Simulation summary

Cs2CoNiCl6 (P-3m1) | DFT-PBE | isotropic shear modulus μ (Hill approximation) 7.08 GPa | VRH Young's modulus 18.30 GPa | maximum phonon frequency at Γ (simulation cell) 250.8 cm⁻¹ | largest on-site spin moment 2.499 μ_B | mixing energy relative to CsNiCl₃ and CsCoCl₃ in the P63/mmc structure -1.875 meV/atom
SrCa3 (Pm-3m) | MACE-MPA-0 (machine-learned potential) | isotropic shear modulus μ (Hill approximation) 6.75 GPa | VRH Young's modulus 17.73 GPa | mixing enthalpy (reference states: Sr and Ca, both in space group Fm3̄m) 12.36 meV/atom | Poisson's ratio (Voigt–Reuss–Hill average) 0.313 | polycrystalline longitudinal sound velocity 3.611 km s⁻¹ | transverse elastic wave velocity in the polycrystal 1.886 km s⁻¹
TiVSi₄ (F222, orthorhombic) | PET-OMAD-S (machine-learned potential) | isotropic shear modulus μ (Hill approximation) 115.4 GPa | VRH Young's modulus 276.5 GPa
W₆C₅ (C2/m, monoclinic) | MACE-MPA-0 (machine-learned potential) | isotropic shear modulus μ (Hill approximation) 97.04 GPa | VRH Young's modulus 247.8 GPa | Poisson's ratio (Voigt–Reuss–Hill average) 0.277 | polycrystalline longitudinal sound velocity 4.483 km s⁻¹ | transverse elastic wave velocity in the polycrystal 2.491 km s⁻¹ | Debye temperature from elastic constants 368.9 K
ordered K₀.₅Na₁.₅Se (P4̄m2, tetragonal) | DFT-PBE | isotropic shear modulus μ (Hill approximation) 9.34 GPa | VRH Young's modulus 24.44 GPa | mixing energy relative to K₂Se and Na₂Se in the Fm3̄m structure 35.69 meV/atom
ordered ZnTe₀.₂₅Se₀.₅S₀.₂₅ (P4̄2m, tetragonal) | SevenNet-l3i5 (machine-learned potential) | isotropic shear modulus μ (Hill approximation) 20.30 GPa | VRH Young's modulus 54.37 GPa | maximum phonon frequency at Γ (simulation cell) 259.3 cm⁻¹ | mixing energy relative to Zn₄Se₃S and Zn₄Te₃S in the P4̄3m structure 11.63 meV/atom | Poisson's ratio (Voigt–Reuss–Hill average) 0.339 | polycrystalline longitudinal sound velocity 4.093 km s⁻¹
rock-salt CaSe (Fm3̄m, cubic) | SevenNet-0 (machine-learned potential) | isotropic shear modulus μ (Hill approximation) 24.37 GPa | VRH Young's modulus 61.91 GPa | elastic constant C11 86.02 GPa | elastic constant C12 24.42 GPa | elastic constant C44 20.82 GPa | Poisson's ratio (Voigt–Reuss–Hill average) 0.271
Te3SeO12 (P-1) | MACE-MPA-0+D3(BJ) (machine-learned potential) | isotropic shear modulus μ (Hill approximation) 87.15 GPa | VRH Young's modulus 210.4 GPa | maximum phonon frequency at Γ (simulation cell) 794.2 cm⁻¹ | mixing energy relative to TeO₃ and SeO₃ in the Pnma structure 9.543 meV/atom | Poisson's ratio (Voigt–Reuss–Hill average) 0.207 | polycrystalline longitudinal sound velocity 6.353 km s⁻¹